## orthorhombic TiMo2 (space group Fmmm)
r2SCAN results
transverse wave speed c_T in a polycrystalline solid: 3.117 km s⁻¹
Debye characteristic temperature from elastic data: 414.3 K

## orthorhombic MgZnSe2 (space group Pmn2_1)
PBEsol results
transverse wave speed c_T in a polycrystalline solid: 1.964 km s⁻¹
Debye characteristic temperature from elastic data: 223.0 K